With DFT-PBEsol, we obtain for InAl3PSb3 (space group Pmm2) a volume of 28.0 A^3/atom.
With DFT (r2SCAN), we obtain for Cd6LaSc (space group P4/mmm) (-1.6% biaxial strain in the (001) plane) a volume of 22.7 A^3/atom.
With EAM (force field), we obtain for Ti2Fe3Al (space group P4/mmm) a volume of 14.0 A^3/atom.
With DFT (r2SCAN), we obtain for CaSc2Pt3 (space group P4/mmm) a volume of 18.9 A^3/atom.